We ran BLYP on monoclinic Zr$_{4}$CO [P2/m] and found that its volume is 17 Å³ per atom.

When tetragonal AgInSn [I4mm] is calculated with LDA, the theoretical band gap is 0.0 eV.

We ran SevenNet-0 (machine-learned potential) on orthorhombic TaWNb [Amm2] and found that its volume is 17 Å³ per atom.

We ran r2SCAN on Be6S5O [P31m] (+0.8% biaxial strain in the (0001) plane) and found that its lowest optical phonon at the zone centre (negative if imaginary) is 182.8 cm⁻¹, its mean electronic relative permittivity is 4.854, its long-wavelength refractive index (mean over directions) is 2.203 and its birefringence (extraordinary less ordinary index) is 0.016.

When trigonal CaAg$_{2}$As$_{2}$ [P$\bar{3}$m1] is calculated with HSE06, the theoretical band gap is 0.0 eV.

When tetragonal Ti$_{3}$Pt$_{2}$Au [P4/mmm] is calculated with r2SCAN, the density is 12.58 g/cm³, the mean distance to the nearest neighbour is 2.701 Å, the lattice constant a is 3.419 Å, the lattice constant c is 8.252 Å and the mean distance from the Ti site to its first shell of neighbours is 2.919 Å.

We ran optPBE-vdW on orthorhombic SiTe$_{2}$ [Ibam] and found that its volume is 37 Å³ per atom.

We ran HSE06 on tetragonal ScIrGa$_{5}$ [P4/mmm] and found that its formation energy is -0.6 eV per atom.

We ran LDA on tetragonal Ti$_{4}$RuAg [P4/mmm] and found that its density of states within about 0.2 eV of the Fermi level is 0.603 states/eV per atom.

We ran r2SCAN on rhombohedral CaZnSi$_{2}$ [R$\bar{3}$m] (in the CaZnGa$_{2}$ lattice) and found that its density of states within about 0.2 eV of the Fermi level is 0.385 states/eV per atom, its mean Fermi velocity is 6.770 10⁵ m/s, its Drude plasma energy (mean over directions) is 6.156 eV, its Drude plasma energy (in the basal plane) is 7.190 eV, its Drude plasma energy (along c) is 3.208 eV and its resistivity times mean free path, ρλ (mean over directions) is 12.26 10⁻¹⁶ Ω m².

We ran AM05 on Ni3Ag3Sn2 [P-6m2] and found that its density of states within about 0.2 eV of the Fermi level is 0.591 states/eV per atom.

We ran revPBE0+SOC on LuSbO4 [C2/c] and found that its highest zone-centre vibration of the computed cell is 754.2 cm⁻¹.

We ran rSCAN on hcp Cd [P63/mmc] (-1.5% uniaxial strain along [11-20]) (remark: doubtful) and found that its mean Fermi velocity is 12.39 10⁵ m/s and its energy relative to the unstrained cell is 0.644 meV/atom.

We ran MS2 on hexagonal CaPtGa [P6$_{3}$/mmc] and found that its density of states within about 0.2 eV of the Fermi level is 0.605 states/eV per atom.

We ran LDA on tetragonal Ga$_{2}$AlAsSb$_{2}$ [I$\bar{4}$m2] (uniaxial strain ∥ [110]: -3%) and found that its density of states within about 0.2 eV of the Fermi level is 0.365 states/eV per atom, its energy relative to the unstrained cell is 6.491 meV/atom and its uniaxial stress, positive in tension is -3.398 GPa.

When Ge5SSe3Te [R3m] (at 1.5 GPa) is calculated with r2SCAN, the lowest optical phonon at the zone centre (negative if imaginary) is 40.36 cm⁻¹.

We ran HSE06 on monoclinic Mg$_{3}$Zr$_{2}$TiN$_{6}$ [C2/m] and found that its theoretical band gap is 1.8 eV.

We ran DD-RSH-CAM on Sc2AlGaN4 [C2/m] and found that its theoretical band gap is 2.7 eV.

When orthorhombic ordered Hf$_{0.5}$Zr$_{0.5}$B [Amm2] is calculated with MS2, the density of states within about 0.2 eV of the Fermi level is 0.607 states/eV per atom and the mean Fermi velocity is 3.834 10⁵ m/s.

When hexagonal MgCuAl [P$\bar{6}$2m] is calculated with r²SCAN+SOC, the theoretical band gap is 0.0 eV.

When rhombohedral Pt$_{3}$Sn$_{2}$Pb [R32] is calculated with N12, the formation energy is -0.4 eV per atom.

When tetragonal KAlO$_{3}$ [P4mm] is calculated with SevenNet-0 (machine-learned potential) (remark: doubtful: the cell is unstable against strain in DFT), the shear modulus (Hill average) is 13.96 GPa, the Young's modulus (Hill average) is 38.67 GPa, the elastic constant C11 is 113.6 GPa, the elastic constant C12 is 80.88 GPa, the elastic constant C13 is 29.71 GPa and the elastic constant C33 is 57.86 GPa.

When orthorhombic NaVTe$_{3}$ [C222$_{1}$] is calculated with TM, the formation energy is -0.4 eV per atom.

When orthorhombic MgVO$_{3}$ [Cmcm] is calculated with PBEsol+U (remark: doubtful), the hole mass (harmonic mean over directions) is 6.133 m_e.